Computed values

[r2SCAN] Sc2CO (space group C2/c): plasma frequency ω_p = 0.74 eV, root-mean-square Fermi velocity = 3.16 ×10⁵ m/s, resistivity–mean free path product (ρλ) = 303 ×10⁻¹⁶ Ω m², smallest intraband plasma frequency = 0.65 eV, max. plasma freq. = 0.86 eV, ρλ along the most favorable axis = 234 ×10⁻¹⁶ Ω m²
[r2SCAN] Yb2FeAl3 (space group R-3m): average Yb Bader charge = 1.20 e, average Fe Bader charge = -1.06 e, average Al Bader charge = -0.44 e
[HSE06] KAgRu2O8 (space group C2/m): theoretical E_gap = 0.24 eV
[r2SCAN] Y3PtGe3 (space group C2/m): C_abs/V of a small sphere in water (400–700 nm) = 13 μm²/μm³, C_abs/V of a small sphere in water (700–1350 nm) = 7.3 μm²/μm³
[r2SCAN shifted to the HSE06 gap] silica (space group C2/c): long-wavelength refractive index = 1.43, ε_inf = 2.05, index of refraction n for 589 nm light = 1.44, Δn (long-wavelength limit) = 0.002, birefringence Δn at 589 nm = 0.002, reciprocal dispersive power = 89 [measured: SiO2 (amorphous): refractive index = 1.45 (infrared); SiO2 (phase not stated): electronic permittivity = 2.37; SiO2 (quartz, P3121): size of the birefringence = 0.009 (approximate value)]
[r2SCAN] Ti6Ir5Ga (space group C2/m): Ti–Ir nearest-neighbor distance = 2.56 Å, smallest titanium–titanium separation d_min = 2.57 Å, Ti–Ga nearest-neighbor distance = 2.71 Å
[r2SCAN] RaGeTeO6 (space group P-6c2): basal-plane hole effective mass = 2.9 m0, hole effective mass along [001] = 1.6 m0
[r2SCAN] TiPd7Cu4 (space group P-3m1): real part of the dielectric function at 633 nm = -11, ε″(633 nm) = 29